Computed values

bare Ir(111), W atom (in F5W; bonded to 5 F, and to Ir of the surface) of the adsorbed product of the step WF6 → WF5* + F*, coverage 0.98 per nm² / r2SCAN on r2SCAN+rVV10 geometries (remark: the product may have lower forms) / Bader charge of W (ground state) 2.87 e / Bader charge of W (with the core hole, counting its charge) 2.48 e / adsorbate's gain of Bader electrons with the core hole (which overstates the charge transfer) 1.19
oxygen-doped c-BN (F-43m) (O on 3.12% of N sites, 2.7×10²¹ O atoms per cm³), periodically doped with neutral impurities, r2SCAN cell parameters from before doping, excluding SOC / DFT (r2SCAN) (remark: not checked against measurements) / shift on doping of the lowest level into which the conduction band edge splits -0.619 eV / spectral weight of the lowest level into which the conduction band edge splits 31 % / shift on doping of the second-lowest level into which the conduction band edge splits 0.088 eV / spectral weight of the second-lowest level into which the conduction band edge splits 67 %
interstitial H in amorphous In-Si-Zn-O with an In:Si:Zn atomic ratio of 3:1:2, mean over samples / HISS + transition-state theory with r2SCAN prefactors (remark: a learned potential made the glass; the activation energy is too high, to judge by measurements on In-Ga-Zn oxides) / activation energy of the defect's diffusivity (charge +1, 100 to 400 °C) 1.24 eV
dissociation step *CHCHCH → *C2H2 + *CH on the (111) facet of Pt / RPBE//rev-vdW-DF2 (remark: not checked against measurements) / reaction energy (each species adsorbed separately) -0.44 eV
tetragonal rutile tin dioxide, Ga-N pair (GaSn–NO), charge +4, C1 symmetry, atom: the defect's N, with 2 O as neighbours / DFT (r2SCAN) / on-site force constant (stiffest axis, with all other atoms held) 49.2 eV/Å² / on-site force constant (middle axis, with all other atoms held) 46.4 eV/Å² / on-site force constant (softest axis, with all other atoms held) 6.39 eV/Å²
pristine (100) facet of MgO, recoil ejection of O from the surface, recoil of the topmost O atom (5 O-Mg bonds to the surface) at 50° to the outward normal, random open azimuth, 1.41 nm² supercell at 0 K / r2SCAN molecular dynamics (remark: not checked against measurements; it probably has to squeeze past another atom; from the kinematics of one elastic head-on hit from behind, so not a sputtering threshold) / minimum He ion energy to give the threshold recoil 20.7 eV / minimum Ne ion energy to give the threshold recoil 13.4 eV / minimum Ar ion energy to give the threshold recoil 16.2 eV / minimum Kr ion energy to give the threshold recoil 24.6 eV / minimum Xe ion energy to give the threshold recoil 34.2 eV / minimum electron energy to give the threshold recoil 88.8 keV
layered hexagonal (held flat) Al0.75Sc0.25N with Ca on 4.17% of the cation sites and O on 4.17% of the anion sites, stress-free, one quasi-random Al34Sc12Ca2N46O2 cell / DFT-PBEsol (remark: not checked against measurements) / lattice constant a 3.416 Å / lattice constant c 4.305 Å
Ge(111), with one F on each top Ge atom, etch step (*Ge)2GeF2 + Cl2(g) → (*Ge)GeClF2 + *GeCl (Cl2 breaking the Ge-Ge back bond; once the site has reacted with 1 F2), 1.25 nm² cell / rev-vdW-DF2//r2SCAN+rVV10 (remark: not checked against measurements; an adsorbed atom starts beneath the surface) / adsorption energy before reaction (negative if bound) -0.20 eV / reaction energy (from the separated reactants to the product, at the best site found) -1.62 eV